At the r2SCAN+rVV10 with HSE06 band edges level, Ag2BaGeS4(100)/trigonal La2O3(0001) shows a valence band offset Ev(film) − Ev(substrate) of 1.76 eV and a conduction band offset Ec(film) − Ec(substrate) of -1.88 eV. At the r2SCAN+rVV10 with HSE06 band edges level, La2SiO5(010)/BiF3(100) shows a valence band offset Ev(film) − Ev(substrate) of 1.11 eV. According to r2SCAN+rVV10 with HSE06 band edges, Ia-3 Y2O3(110) on P-4m2 InGaSb2(112) [zincblende (110)] has a valence band offset Ev(film) − Ev(substrate) of -2.55 eV and a conduction band offset Ec(film) − Ec(substrate) of 3.01 eV. At the r2SCAN+rVV10 with dielectric-dependent hybrid r2SCAN band edges level, AlGaAs2(100) [zincblende (110)]/AlInP2(100) [zincblende (110)] (remark: not checked against measurements) shows a valence band offset Ev(film) − Ev(substrate) of 0.43 eV and a conduction band offset Ec(film) − Ec(substrate) of -0.09 eV. According to r2SCAN+rVV10 with HSE06 band edges, AlF3(01-12)/BeF2(10-10) has a valence band offset Ev(film) − Ev(substrate) of 0.16 eV and a conduction band offset Ec(film) − Ec(substrate) of -0.16 eV. At the r2SCAN+rVV10 with HSE06 band edges level, Pnnm OsSb2(110) on I-42d CuBSe2(101) shows a valence band offset Ev(film) − Ev(substrate) of -0.27 eV and a conduction band offset Ec(film) − Ec(substrate) of -1.73 eV. At the r2SCAN+rVV10 with HSE06 band edges level, BaGeF6(10-10)/Zr3GeO8(001) shows a valence band offset Ev(film) − Ev(substrate) of -2.52 eV and a conduction band offset Ec(film) − Ec(substrate) of 0.32 eV. At the r2SCAN+rVV10 with HSE06 band edges level, Pnma ThSe2(101) on Pnma CaH2(001) shows a valence band offset Ev(film) − Ev(substrate) of -0.29 eV and a conduction band offset Ec(film) − Ec(substrate) of -3.37 eV. At the r2SCAN+rVV10 with HSE06 band edges level, I-42d CuBSe2(103) on I-42d CuGaS2(103) (remark: not checked against measurements) shows a valence band offset Ev(film) − Ev(substrate) of 0.49 eV and a conduction band offset Ec(film) − Ec(substrate) of 0.65 eV. At the r2SCAN+rVV10 with HSE06 band edges level, Ca3SnO(110)/MgSe(100) shows a valence band offset Ev(film) − Ev(substrate) of 3.26 eV and a conduction band offset Ec(film) − Ec(substrate) of 0.97 eV. According to r2SCAN+rVV10 with HSE06 band edges, I-42d ZnCN2(110) on Pnma LaYO3(100) has a valence band offset Ev(film) − Ev(substrate) of 0.44 eV and a conduction band offset Ec(film) − Ec(substrate) of -1.00 eV. At the r2SCAN+rVV10 with HSE06 band edges level, BeS(110)/MgAl2O4(110) shows a valence band offset Ev(film) − Ev(substrate) of 2.05 eV and a conduction band offset Ec(film) − Ec(substrate) of -1.14 eV. At the r2SCAN+rVV10 with HSE06 band edges level, hexagonal MoS2(0001)/MoSe2(0001) shows a valence band offset Ev(film) − Ev(substrate) of -0.47 eV and a conduction band offset Ec(film) − Ec(substrate) of -0.43 eV. At the r2SCAN+rVV10 with HSE06 band edges level, P31c Ge3N4(10-10) on R3m MoS2(0001) shows a valence band offset Ev(film) − Ev(substrate) of -0.01 eV and a conduction band offset Ec(film) − Ec(substrate) of 2.41 eV. According to r2SCAN+rVV10 with HSE06 band edges, Nb2O5(100)/Ba3V2O8(0001) has a valence band offset Ev(film) − Ev(substrate) of -0.66 eV and a conduction band offset Ec(film) − Ec(substrate) of -1.90 eV. According to r2SCAN+rVV10 with HSE06 band edges, Na3AgO2(110)/Zn2SnO4(001) [spinel (100)] has a valence band offset Ev(film) − Ev(substrate) of 0.94 eV and a conduction band offset Ec(film) − Ec(substrate) of 0.42 eV. At the r2SCAN+rVV10 with HSE06 band edges level, SrF2(111)/Rb2Te(111) shows a valence band offset Ev(film) − Ev(substrate) of -5.59 eV and a conduction band offset Ec(film) − Ec(substrate) of 0.96 eV. At the r2SCAN+rVV10 with HSE06 band edges level, RbSmSe2(10-14)/BaCu2Se2(001) (remark: 4f levels left out) shows a valence band offset Ev(film) − Ev(substrate) of -1.05 eV and a conduction band offset Ec(film) − Ec(substrate) of -0.23 eV. According to r2SCAN+rVV10 with HSE06 band edges, Ca3SnO(110)/HgCdTe2(100) [zincblende (110)] has a valence band offset Ev(film) − Ev(substrate) of 1.47 eV and a conduction band offset Ec(film) − Ec(substrate) of 1.28 eV. According to r2SCAN+rVV10 with HSE06 band edges, I-42d AgInSe2(103) on I-42d AgAlSe2(103) (remark: not checked against measurements) has a valence band offset Ev(film) − Ev(substrate) of 0.35 eV and a conduction band offset Ec(film) − Ec(substrate) of -1.08 eV. At the r2SCAN+rVV10 with HSE06 band edges level, InP(110)/AlInAs2(112) [zincblende (110)], fit 2 (remark: not checked against measurements) shows a valence band offset Ev(film) − Ev(substrate) of -0.23 eV and a conduction band offset Ec(film) − Ec(substrate) of -0.25 eV. According to r2SCAN+rVV10 with HSE06 band edges, SrY2O4(001)/Ca4Bi2O(001) has a valence band offset Ev(film) − Ev(substrate) of -3.75 eV and a conduction band offset Ec(film) − Ec(substrate) of 0.63 eV. At the r2SCAN+rVV10 with HSE06 band edges level, InGaO3(10-12)/InSb(110) shows a valence band offset Ev(film) − Ev(substrate) of -3.33 eV and a conduction band offset Ec(film) − Ec(substrate) of -0.12 eV. At the r2SCAN+rVV10 with HSE06 band edges level, SrMg2N2(0001)/WSe2(0001) shows a valence band offset Ev(film) − Ev(substrate) of 0.38 eV and a conduction band offset Ec(film) − Ec(substrate) of 1.91 eV. According to r2SCAN+rVV10 with HSE06 band edges, SrAl4O7(001)/Mg2Si(110) has a valence band offset Ev(film) − Ev(substrate) of -4.07 eV and a conduction band offset Ec(film) − Ec(substrate) of 0.99 eV. According to r2SCAN+rVV10 with HSE06 band edges, RbLaO2(10-14)/PdS2(001) has a valence band offset Ev(film) − Ev(substrate) of -0.44 eV and a conduction band offset Ec(film) − Ec(substrate) of 3.40 eV. At the r2SCAN+rVV10 with HSE06 band edges level, MgS(100)/BaCu2S2(100) shows a valence band offset Ev(film) − Ev(substrate) of -1.58 eV and a conduction band offset Ec(film) − Ec(substrate) of 0.23 eV. According to r2SCAN+rVV10 with HSE06 band edges, PtS(101)/AlAs(100) has a valence band offset Ev(film) − Ev(substrate) of 0.33 eV and a conduction band offset Ec(film) − Ec(substrate) of -0.09 eV. At the r2SCAN+rVV10 with HSE06 band edges level, Cu2CdGeS4(010)/CaZn2As2(10-11) shows a valence band offset Ev(film) − Ev(substrate) of -1.68 eV and a conduction band offset Ec(film) − Ec(substrate) of -1.19 eV. According to r2SCAN+rVV10 with dielectric-dependent hybrid r2SCAN band edges, CdSiAs2(110)/CdGeAs2(110), fit 3 (remark: this method missed its lab check) has a valence band offset Ev(film) − Ev(substrate) of -0.29 eV and a conduction band offset Ec(film) − Ec(substrate) of 0.80 eV. At the r2SCAN+rVV10 with HSE06 band edges level, R-3m B6As(10-11) on F-43m InAs(110) shows a valence band offset Ev(film) − Ev(substrate) of -1.03 eV and a conduction band offset Ec(film) − Ec(substrate) of 2.07 eV. According to r2SCAN+rVV10 with dielectric-dependent hybrid r2SCAN band edges, CuInS2(101)/CuAlSe2(101) (remark: not checked against measurements) has a valence band offset Ev(film) − Ev(substrate) of 0.17 eV and a conduction band offset Ec(film) − Ec(substrate) of -1.23 eV.